Calculated properties

reduced-density amorphous InGaZnO4 (ρ = 5.53 g cm⁻³), O atom (bonded to 3 In and 1 Ga; 2.69 Å from the defect) at interstitial H (charge -1; as H on metal; nearest metals Zn at 1.6 Å, Ga at 2.0 Å, Zn at 3.0 Å, Zn at 3.1 Å and In at 3.2 Å) by HSE06 on r²SCAN geometries (remark: such values missed their lab check; a learned potential made the glass; usually not the lowest form at this charge) -> electric quadrupole coupling constant C_Q of the O-17 nucleus -3.08 MHz